First-principles data

At the DFT-LDA level, ZrSSe (P3m1) shows a computed bandgap of 0.32 eV. In experiments on ZrSSe (P-3m1), the band gap is 1.46 eV (single crystal, n-type, approximate).
At the MS2 level, a neutral W-site vacancy (V_W) (next to 2 S and 4 Se) in W2Mo3S3Se7 (Cm) (vs. pure elements, 30 atoms/cell) (remark: doubtful: it includes the strain energy of another functional's geometry) shows a formation energy E_f of 5.37 eV.